gaseous GaF3(OH2) was studied in PBE0-D3(BJ), where its dipole moment equals 4.87 D, its HOMO energy equals -10.85 eV, its calculated HOMO-LUMO gap equals 9.27 eV, its zero-point energy equals 83.5 kJ/mol, its standard entropy at 298 K equals 358 J/(mol K) and its harmonic wavenumber of the strongest infrared band equals 538 cm-1.